Compound  System  Functional  Remark  Result
elementary step Rh(CH₂CHCH₂)₃* + * → Rh(CH₂CHCH₂)₂* + CH₂CHCH₂* on Rh(211)  -  harmonic transition-state theory on r2SCAN+rVV10//rev-vdW-DF2  the same calculation in rev-vdW-DF2 missed its lab check on barriers; it probably has a faster way to split; DFT didn't follow the whole path; the slab's lower magnetic state isn't used  log10(k_f/s⁻¹) at 200 °C 9.8; log10(k_f/s⁻¹) at 300 °C 10.2; log10(k_f/s⁻¹) at 400 °C 10.5; log10 of the backward rate constant in site⁻¹ s⁻¹ at 300 °C and unit coverages -2.0; log₁₀ of the surface reaction probability per collision from the gas phase at 300 °C 0.0
reaction IrCp(CO)* → Ir(Cp)* + CO* on Ir(111)  -  harmonic transition-state theory on rev-vdW-DF2  this method missed its lab check on barriers  log10(k_f/s⁻¹) at 200 °C 12.0; log10(k_f/s⁻¹) at 300 °C 12.1; log10(k_f/s⁻¹) at 400 °C 12.2; log10 of the backward rate constant in site⁻¹ s⁻¹ at 300 °C and unit coverages 8.1
reaction Mo((CH3)3CN)2(N(CH3)2)2* → Mo((CH3)3CN)(N(CH3)2)2* + (CH3)3CN* on Mo(110) precovered with 4.6 NH per nm²  A = 1.75 nm²  harmonic transition-state theory on rev-vdW-DF2  this method missed its lab check on clean surfaces' barriers; may be too fast, as any rise to the separated fragments isn't counted  log10(k_f/s⁻¹) at 200 °C 6.7; log10(k_f/s⁻¹) at 300 °C 7.9; log10(k_f/s⁻¹) at 400 °C 8.8; log10(reaction probability per collision from the gas) at 300 °C, site blocking by the layer ignored 0.0
the reaction cyclo[C(CH2CH3)CH2CHCHCHCH]* → PhEt* + H* on Ru(0001)  PhEt: ethylbenzene  harmonic transition-state theory on RPBE//rev-vdW-DF2  -  log10(k_f/s⁻¹) at 200 °C 10.5; log10(k_f/s⁻¹) at 300 °C 11.1; log10(k_f/s⁻¹) at 400 °C 11.5; log10 of the backward rate constant in site⁻¹ s⁻¹ at 300 °C and unit coverages 3.1
C₂H₆* -> 2 CH₃* on Si-terminated tetragonal MoSi₂(112)  -  harmonic transition-state theory on RPBE//rev-vdW-DF2  the reactant is unbound in this method, so this means little  log10(k_f/s⁻¹) at 200 °C -8.5; log10(k_f/s⁻¹) at 300 °C -4.8; log10(k_f/s⁻¹) at 400 °C -2.2